According to HSE06 + spin-orbit coupling, Zn$_2$Sn$_2$Sb$_3$As (C2) has a conductivity-to-relaxation-time ratio (undoped, most conductive direction, 300 K) of 0.00089 ×10¹⁸ per Ω m s, a conductivity-to-relaxation-time ratio (undoped, most conductive direction, 600 K) of 0.081 ×10¹⁸ per Ω m s, a conductivity-to-relaxation-time ratio (undoped, most conductive direction, 900 K) of 0.53 ×10¹⁸ per Ω m s, an intrinsic conductivity per relaxation time σ/τ at 300 K along the second most conductive axis of 0.00070 ×10¹⁸ per Ω m s, an intrinsic conductivity per relaxation time σ/τ at 600 K along the second most conductive axis of 0.063 ×10¹⁸ per Ω m s and an intrinsic conductivity per relaxation time σ/τ at 900 K along the second most conductive axis of 0.43 ×10¹⁸ per Ω m s.